Calculated properties

r2SCAN+rVV10 run on Hf₀.₅Zr₀.₅O₂ (polar orthorhombic, No. 29) doped with Lu and Ta on 12.5% and 12.5% of the cation sites respectively, no applied stress, one SQS realization with cell contents Hf₁₂Zr₁₂Lu₄Ta₄O₆₄ finished: ECN of Ta = 6.5, average bond distance of Ta to its bonded neighbors = 2.041 angstrom, ECN of O = 3.3, average bond distance of O to its bonded neighbors = 2.129 angstrom
r2SCAN+rVV10 run on Hf₀.₅Zr₀.₅O₂ (polar orthorhombic, No. 29) doped with Ba and Ta on 6.25% and 12.5% of the cation sites respectively, no applied stress, one SQS realization with cell contents Hf₁₃Zr₁₃Ta₄Ba₂O₆₄ finished: ECN of Ta = 6.5, average bond distance of Ta to its bonded neighbors = 2.043 angstrom, ECN of Hf = 6.6, average bond distance of Hf to its bonded neighbors = 2.132 angstrom, ECN of Zr = 6.6, average bond distance of Zr to its bonded neighbors = 2.145 angstrom